Computed values

When a zinc-site vacancy (V_Zn) in zinc-blende ZnS (M_tot = 1 μ_B at q = -1, M_tot = 0 μ_B at q = -2) is calculated with HSE06 hybrid DFT (remark: one charge is never the lowest (negative U); such barriers missed their lab check, and real ones can be far lower), the classical electron capture barrier at charge -1 from the configuration coordinate diagram is 2.14 eV and the Marcus barrier for hole capture in charge state -2 is 0.22 eV. We ran r2SCAN meta-GGA on a vanadium-on-silicon substitution in sinoite (disilicon dinitride oxide) (M_tot = 2 μ_B at q = -1, M_tot = 3 μ_B at q = -2) (remark: one charge would lose its carrier to a band; the carrier changes its orbital on the way; such barriers missed their lab check, and real ones can be far lower) and found that its classical electron capture barrier at charge -1 from the configuration coordinate diagram is 0.26 eV and its Marcus electron-capture barrier, q = -1 is 0.25 eV. When the aqueous cleavage of the Si-O bond of Si(OH)3-OAs(OH)2 (a cluster model of arsenic-doped oxide) by two HF (extra explicit H2O: 3, etchant: 1 mol/L, preassociated, mechanism: associative) is calculated with ωB97M-V/SMD//B3LYP-D4 (remark: this method missed its lab check; the change with temperature is unreliable), the effective activation Gibbs energy at 80 °C (maximum rise above the lowest preceding minimum, reactants included) is 65.9 kJ/mol and the log10 of the pseudo-first-order Eyring rate constant per bond in s⁻¹ at 80 °C and 1 mol/L preassociated etchant is 3.1. When Ag on Ta's site in Ta3N5 (Cmcm) (on the 8f site with 6 N neighbours at a mean 2.09 Å) is calculated with r²SCAN with HSE06 band edges (remark: less sure for a partly filled d or f shell; a charge may not be stable), the (-2/-3) charge transition level above the VBM is 1.43 eV, the (-2/-3) charge transition level below the CBM is 0.84 eV, the (-3/-4) charge transition level above the VBM is 1.63 eV and the (-3/-4) charge transition level below the CBM is 0.64 eV. When gaseous Ta(SH) (name: (sulfanyl)tantalum) is calculated with G0W0@ωB97X-D3(BJ)//ωB97X-D3(BJ) (remark: not checked against measurements; a ground state's spin is unsure), the negative of the energy of occupied level 1 relative to vacuum, counted from the highest, degenerate levels grouped is 6.9 eV, the negative of the energy of occupied level 2 relative to vacuum, counted from the highest, degenerate levels grouped is 7.6 eV, the negative of the energy of occupied level 3 relative to vacuum, counted from the highest, degenerate levels grouped is 7.6 eV, the negative of the energy of occupied level 4 relative to vacuum, counted from the highest, degenerate levels grouped is 7.7 eV, the negative of the energy of occupied level 5 relative to vacuum, counted from the highest, degenerate levels grouped is 10.2 eV and the negative of the energy of occupied level 6 relative to vacuum, counted from the highest, degenerate levels grouped is 11.3 eV. We ran PBE0-D3(BJ)//ωB97X-D3(BJ) on the gas-phase dipolar dissociation e⁻ + NbCl5(thf) → NbCl5⁻ + THF⁺ + e⁻ (thf: tetrahydrofuran) (remark: not checked against measurements) and found that its thermochemical onset at 0 K is 6.82 eV. We ran DD-PBE0 on HSE06 geometries on a silicon–silicon defect pair (Si_Al–Si_Al) in α-aluminium oxide (No. 167) (charge -1, spin 1/2, about C3 symmetry, nucleus: Al with 6 O at 1.89 to 1.97 Å, 2.85 Å from the atom with the most spin) (remark: this charge is never the stable one) and found that its quadrupole coupling constant C_Q(²⁷Al) is 1.19 MHz and its Voronoi spin population of the atom is 0.047 electrons. We ran HSE06 hybrid DFT on a magnesium–carbon defect pair (Mg_Si–C_Si) in 4H-silicon carbide (4H polytype, charge +1, spin 3/2, on the hexagonal site of Si and the quasi-cubic site of Si, about Cs symmetry, nucleus: Si with 4 C at 1.85 to 1.89 Å, 4.48 Å from the atom with the most spin, mean of 2 alike) (remark: the isotropic part lacks core polarization) and found that its weakest principal silicon-29 hyperfine coupling is 8.80 MHz, its ²⁹Si hyperfine parameter A_2 (principal values ordered by magnitude) is 10.5 MHz and its largest-magnitude principal value of the ²⁹Si hyperfine tensor is 11.0 MHz. We ran HSE06 hybrid DFT on Cu on Y's site in cubic Y2O3 (Ia-3) (on the Y site with 6 O neighbours at a mean 2.28 Å, net spin 2 μB at charge +2 and 1 μB at charge +1) (remark: the same atoms are lower as another defect; such energies were too low in their lab check) and found that its vertical transition energy for radiative electron capture, initial charge state +2 is 4.10 eV. When an O atom (bonded to 1 In, 1 Ga and 1 Zn; 3.21 Å from the defect) at an O vacancy holding one H (charge +1; as H on metal; the missing O was bonded to 1 Ga and 2 Zn; nearest metals Zn at 1.8 Å, Ga at 1.8 Å, Ga at 2.8 Å, Zn at 2.9 Å and Zn at 3.4 Å) in amorphous 1:3:6 indium-gallium-zinc oxide is calculated with LAK on r²SCAN geometries (remark: such values missed their lab check; a learned potential made the glass), the ¹⁷O quadrupole coupling C_Q (eQV_zz/h) is 4.55 MHz. When the gas-phase oxidative addition NbHCp2 + SiH2Cl2 → NbH2(SiHCl2)Cp2 is calculated with PW6B95-D3(BJ)//ωB97X-D3(BJ) (remark: the same calculation in ωB97M-V missed its lab check on transition metals' reaction enthalpies), the ΔH_rxn at 298 K is -176.5 kJ/mol. When an oxygen–tungsten defect pair (O_i–W_In) in bixbyite indium sesquioxide (charge +1, C1 symmetry, local vibrational mode: the 3rd highest of 5, mostly of atoms other than the defect's O) is calculated with HSE06 at r²SCAN's lattice (remark: its lab check passed, but had no case like this), the wave number within the harmonic approximation is 690 cm^-1. We ran HSE06 hybrid DFT on substitutional B on the Si sublattice with added H, close to the interface of SiO2 on Si(001) (model 3) (d_int = 7.7 Å (in Si, from interface #1)) (remark: one site in one model; this method missed its lab check) and found that its Fermi-contact term A_iso for Si-29, atom of highest spin density, q = -1 is -180.1 MHz. We ran harmonic transition-state theory on r²SCAN+rVV10//rev-vdW-DF2 on Ti(CH3)Cl3(a) + Al(a) → Ti(CH3)Cl2(a) + AlCl(a) on Al3Ti(110) (Al-terminated) (remark: the same calculation in rev-vdW-DF2 missed its lab check on barriers) and found that its log10 of the forward rate constant in site⁻¹ s⁻¹ at 200 °C and unit coverages is 4.5, its log10 of the forward rate constant in site⁻¹ s⁻¹ at 300 °C and unit coverages is 6.0 and its log10 of the forward rate constant in site⁻¹ s⁻¹ at 400 °C and unit coverages is 7.1. We ran HISS on an oxygen-site vacancy (V_O) in ceria (cerium(IV) oxide) (M_tot = 1 μ_B at q = +1, M_tot = 2 μ_B at q = 0) (remark: from an extrapolated curve; such barriers missed their lab check, and real ones can be far lower) and found that its classical electron capture barrier at charge +1 from the configuration coordinate diagram is 0.02 eV and its classical h⁺ capture barrier (CCD curve crossing, q_initial = 0) is 1.10 eV. When Si2Cl6(ads) → SiCl2SiCl3(ads) + Cl(ads) on TaSi2(10-12) (Si termination, I precoverage 5.2 nm⁻²) (surface cell area 1.53 nm²) is calculated with r²SCAN+rVV10//rev-vdW-DF2 (remark: the same calculation in rev-vdW-DF2 missed its lab check on clean surfaces' barriers; the saddle has no imaginary mode on a rigid slab), the activation energy (E_a) relative to the adsorbed reactant state is 1.68 eV and the energy of the activated complex relative to the reactant in the gas phase is 1.08 eV. We ran PBEsol on r²SCAN geometries on Sn_Ni in a-Ni50Zr50 (average over sites) (remark: not checked against measurements; a learned potential made the glass; only 2 sites gave a value; sites were chosen for an easy hop of the host's atom) and found that its vacancy-mediated migration barrier into an adjacent Ni vacancy is 0.30 eV. When vacancy-assisted rhodium migration in iridium monosilicide (IrSi) (No. 62) (Rh_Si + V_Si start, lowest-energy pair with Rh on the Ir site, axes b < a < c) is calculated with RPBE on r²SCAN geometries (remark: not checked against measurements; the host rearranges differently round the pair and the lone vacancy), the E_b(solute–vacancy), with E_b > 0 for attraction is 0.55 eV. When the reaction Pd* + Cl* + H2O(g) → Pd(OH)* + HCl(g) at a top Pd atom (originally bonded to 4 Cl) on α-phase PdCl2(110) (1.55 nm² surface cell) is calculated with rev-vdW-DF2//r²SCAN+rVV10 (remark: not checked against measurements), the ΔE of ligand uptake is 0.78 eV. We ran rev-vdW-DF2 on the band of the C-C stretch of CH bonded to two C and Co (the lower in wavenumber of 2 such; one mode per cell) at the reacting site after the step CoCp(CO)2 → Co(C5H5)(CO)* + CO* on clean Ru(0001) surface (cell area 1.0 nm²) (remark: the product may have lower forms) and found that its average length of the bonds undergoing the stretching vibration is 1.432 angstrom. When a copper-on-gallium substitution (Cu_Ga) in zinc-blende gallium(III) phosphide (M_tot = 2 μ_B at q = 0, M_tot = 1 μ_B at q = -1) is calculated with HSE06 hybrid DFT (remark: such values missed their lab check), the Franck–Condon relaxation energy in charge state 0 after a vertical transition from charge state -1 is 0.10 eV, the Huang–Rhys factor on the q = 0 potential energy surface, starting from the q = -1 structure is 5.3, the accepting-mode phonon energy ħΩ for charge state 0, along the 0/-1 configuration coordinate is 16 meV, the Franck–Condon relaxation energy in charge state -1 after a vertical transition from charge state 0 is 0.12 eV, the Huang–Rhys factor on the q = -1 potential energy surface, starting from the q = 0 structure is 5.7 and the accepting-mode phonon energy ħΩ for charge state -1, along the 0/-1 configuration coordinate is 18 meV. When an O atom (in O4Ru; bonded to Ru, and to 2 Ga of the surface) of reacted RuO4 (split into O3Ru (on Ga and N) and O (on Ga)) on bare GaN(10-10) (coverage 1.01 per nm²) is calculated with r²SCAN ΔSCF on r²SCAN+rVV10 geometries (remark: not checked against measurements; other products may be lower; less sure, as electrons probably drifted into a level that the hole pulls down), the O 1s binding energy minus that of O bonded to Ru in gaseous RuO4 is -4.76 eV and the final-state effect on the O 1s core-electron binding energy shift from O bonded to Ru in gaseous RuO4 is -2.02 eV. We ran LAK on r²SCAN geometries on an O atom (bonded to 2 Ga and 1 Zn at 1.87 to 1.98 Å) in amorphous gallium-zinc oxide (5:1 Ga:Zn) (pristine structure from quench run 8) (remark: such values missed their lab check; a learned potential made the glass) and found that its ¹⁷O quadrupole coupling C_Q (eQV_zz/h) is -2.62 MHz. We ran DFT (PBEsol) on a single F adatom on Rh(110) (remark: not checked against measurements) and found that its energy change on adsorbing an isolated atom on the surface (negative if bound) is -4.234 eV.